{"formula": "the reaction CH3CH(CH3)NC(CH3)O* + O* → CH3C(CH3)NC(CH3)O* + OH* on Cu(111)", "xc": "optB88-vdW//rev-vdW-DF2", "remark": "the same calculation in rev-vdW-DF2 missed its lab check", "activation barrier with respect to the separately adsorbed reactants [eV]": 0.96}